First-principles data

formula, space group, case, observed, method, remark, mean electron effective mass [electron masses]
Cu₂InAlO₄, "P3̄m1, no. 164", -, -, DFT-LDA, -, 0.52
1T-SnSSe, -, "two-dimensional structure, 2 layers", -, revTPSS, -, 0.33
Sn₂PtS₃Se₃, "Cm, no. 8", -, -, optB88-vdW, doubtful, 0.61
InAlO₃, "R3m, no. 160", -, -, r2SCAN meta-GGA, -, 0.28
InS, "P6₃/mmc, no. 194", "two-dimensional structure, 3 layers", -, GGA-PBEsol, -, 0.20
Mg₂CdZnO₄, "P3m1, no. 156", -, -, GGA-PBE, -, 0.24
Sn₅S₇Se₃, "Cm, no. 8", -, -, optB88-vdW, doubtful, 0.44
ScAlO₃, "R3c, no. 161", -, -, DFT-LDA, -, 3.09
InGa₂Al₃As₅P, "Cm, no. 8", -, -, GGA-PBEsol, -, 0.12
Li₉BiSb₂, "Immm, no. 71", -, -, WC, doubtful, 0.36
B₂CSe, -, two-dimensional structure, -, GGA-PBEsol, -, 0.42
Sb2Se3, Pnma, -, electron mass 2.2 m_e, DFT-LDA, doubtful, 0.48
demicheleite-(I) (BiSI), -, -, -, AM05, -, 0.37
HfGeTiSiO8, I-4m2, -, -, WC, -, 0.38
Ca₁₂Si₃GeO₄, "Pmm2, no. 25", -, -, rSCAN, doubtful: the gap is so narrow that the bands may be inverted, 0.08
Na₂LiBi₃S₆, "C2/m, no. 12", -, -, GGA-PBE, -, 0.25
CsKAg₄Cl₄IBr, "Pm, no. 6", -, -, GGA-PBEsol, -, 0.45
Al₆AsP₂Sb₃, "P31m, no. 157", -, -, PW91, doubtful: the gap is so narrow that the bands may be inverted, 0.13
In₃P₂As, "Imm2, no. 44", -, -, revTPSS, -, 0.03
CsTlMg₂Cl₆, "P6̄m2, no. 187", -, -, DFT-LDA, -, 0.52
CrSiTe3, R-3, "sheet, 1 layer", -, rev-vdW-DF2, -, 0.64
Li₄Al₃GaO₈, "P1, no. 1", -, -, r2SCAN meta-GGA, -, 0.48
Sc₂In₂Al₃GaO₁₂, "R3, no. 146", -, -, revTPSS, -, 0.35
KNaLa₂Ti₄O₁₂, "Imm2, no. 44", -, -, SCAN, doubtful, 0.97
InGaSe2, P-3m1, -, -, PBEsol+D3(BJ), -, 0.07
Sb₂SeSI₂, "Pmc2₁, no. 26", -, -, r²SCAN+rVV10, -, 0.33
Ga₄SeS₃, "Cm, no. 8", -, -, PBEsol+D3(BJ), -, 0.17
LuBiV₂O₈, "I4̄, no. 82", -, -, PBE+U, -, 2.71
Pb3Bi2Sb4Te12, -, sheet, -, LAK, -, 0.12
CaCd₃C₄O₁₂, "P1̄, no. 2", -, -, r2SCAN meta-GGA, -, 0.69
Ga4N3Cl3, Cm, -, -, PBE+D3(BJ), -, 0.29
Hf₃S₅Se, "R3, no. 146", "two-dimensional structure, 2 layers", -, r2SCAN meta-GGA, -, 0.45